Computed values

1. CSiTi₂ (space group R3̄m): DFT (r2SCAN) enthalpy of formation -0.77 eV per atom
2. fluorite-type HgF₂(111)/β-ZrMo₂O₈(201̄), lattice match 2: r2SCAN+rVV10 with HSE06 band edges valence band offset E_v(HgF₂) − E_v(ZrMo₂O₈) -0.547 eV, conduction band offset E_c(HgF₂) − E_c(ZrMo₂O₈) -2.39 eV
3. cubic Co₂MnSi(110)/antifluorite K₂Te(110) junction: r2SCAN+rVV10 (remark: this method failed a lab check: work of separation) separation work 0.973 J/m2
4. hexagonal MoTe₂(0001)/orthorhombic MoO₃(100) junction: r2SCAN+rVV10 separation work 0.250 J/m2, minimum distance across the interface d_min 3.23 Å, interface dipole potential step ΔV -1.63 eV
5. Fm-3m Al(100) on P63mc AlN(10-10), fit 2: r2SCAN+rVV10 minimum distance across the interface d_min 1.89 Å, interface dipole potential step ΔV 0.569 eV
6. rhombohedral CdCl₂(0001)/rhombohedral KLuS₂(0001): r2SCAN+rVV10 with HSE06 band edges valence band offset E_v(CdCl₂) − E_v(KLuS₂) -4.35 eV, conduction band offset E_c(CdCl₂) − E_c(KLuS₂) -2.77 eV
7. Ge₁₋ₓSnₓ (x = 0.125)/Si₁₋ₓSnₓ (x = 0.0625) heterojunction, (001) orientation, at the in-plane lattice constant of Si₀.₅Ge₀.₅: HSE06 with spin–orbit coupling conduction band offset E_c(Si₀.₉₃₇₅Sn₀.₀₆₂₅) − E_c(Ge₀.₈₇₅Sn₀.₁₂₅) -0.408 eV, valence band offset E_v(Ge₀.₈₇₅Sn₀.₁₂₅) − E_v(Si₀.₉₃₇₅Sn₀.₀₆₂₅) 0.973 eV, calculated energy gap of Si₀.₉₃₇₅Sn₀.₀₆₂₅ 0.859 eV
8. P42/mnm MgF2(110) on P63/mmc InGaO3(0001): r2SCAN+rVV10 with HSE06 band edges valence band offset E_v(MgF₂) − E_v(InGaO₃) -2.16 eV, conduction band offset E_c(MgF₂) − E_c(InGaO₃) 4.18 eV
9. rhombohedral HgIn(112̄0)/cubic BP(100) junction: r2SCAN+rVV10 minimum distance across the interface d_min 2.32 Å, interface dipole potential step ΔV -1.35 eV
10. cubic CuBr(110)/tetragonal CuGaS₂(101): r2SCAN+rVV10 with HSE06 band edges valence band offset E_v(CuBr) − E_v(CuGaS₂) 0.457 eV, conduction band offset E_c(CuBr) − E_c(CuGaS₂) 0.460 eV
11. cubic SrTiO₃(110)/C-type Dy₂O₃(110) junction: r2SCAN+rVV10 separation work 1.37 J/m2, minimum distance across the interface d_min 2.18 Å, interface dipole potential step ΔV 1.84 eV
12. Ca₃Hf₂O₇ (space group Cmc2₁), partner: Ag(001), face: (1 0 0): r2SCAN+rVV10 DFT (r2SCAN+rVV10) work of adhesion to the silver (001) surface 0.82 J/m2, ratio of work of adhesion to work of cohesion for the interface with Ag(001) (DFT, r2SCAN+rVV10) 0.32, excess energy per unit area of the interface with silver (001) at the r²SCAN+rVV10 level 1.59 J/m2
13. cubic Rb₂Te(111)/tetragonal SrO₂(001): r2SCAN+rVV10 with HSE06 band edges valence band offset E_v(Rb₂Te) − E_v(SrO₂) 1.89 eV, conduction band offset E_c(Rb₂Te) − E_c(SrO₂) -0.289 eV
14. Ir₂Si on Ge(001): DFT (r2SCAN) interface energy 0.576 J/m2
15. rhombohedral PdCoO₂(0001)/D88 Ti₅Si₃(101̄0) junction, lattice match 2: r2SCAN+rVV10 separation work 5.89 J/m2, minimum distance across the interface d_min 2.32 Å, ΔΦ (PdCoO₂ relative to Ti₅Si₃) 0.811 eV
16. NaCl-type NaH(100) covered by cubic TiN(100): r2SCAN+rVV10 with HSE06 band edges (remark: this method failed a lab check: a barrier's change between two metals on one substrate) φ_Bn 1.28 eV, φ_Bp 3.62 eV
17. Hf₆IrSb₂ (space group P6̄2m): DFT (r2SCAN) calculated electronic band gap 0.00 eV
18. PtSe₂/MoSi₂N₄ bilayer: r2SCAN+rVV10 with HSE06 band edges conduction band offset E_c(PtSe₂) − E_c(MoSi₂N₄) -0.497 eV
19. orthorhombic V₃B₄(001)/cubic BaSnO₃(100) junction: r2SCAN+rVV10 minimum distance across the interface d_min 2.05 Å, interface dipole potential step ΔV 0.815 eV
20. cubic BaZrO₃(110)/tetragonal PtS(101): r2SCAN+rVV10 with HSE06 band edges valence band offset E_v(BaZrO₃) − E_v(PtS) -2.86 eV, conduction band offset E_c(BaZrO₃) − E_c(PtS) 0.256 eV
21. Cr(110) on ZrSiO4(101) (zircon structure): r2SCAN+rVV10 with HSE06 band edges φ_Bn 2.23 eV
22. rock-salt KF(100)/C-type Gd₂O₃(110) junction: r2SCAN+rVV10 separation work 0.613 J/m2, minimum distance across the interface d_min 2.29 Å, interface dipole potential step ΔV -1.27 eV
23. S impurity in Ag at T = 750 K: DFT (r2SCAN) ΔG_seg (bulk → GB) -0.474 eV, most negative segregation energy -0.754 eV, misfit volume ΔV 1.37 Å3
24. rhombohedral Bi₃Se₄(0001)/β-PbF₂(111) junction: r2SCAN+rVV10 (remark: this method failed a lab check: work of separation) separation work 0.335 J/m2